Computed values

boron nitride [F$\bar{4}$3m], defect pair of magnesium at the boron position and a nitrogen monovacancy, charge state +1, total spin 1/2, approximate point group C3v by PBEsol on HSE06 geometries → sum of B atomic spin populations 0.57 electrons, sum of Mg atomic spin populations 0.14 electrons, sum of N atomic spin populations 0.29 electrons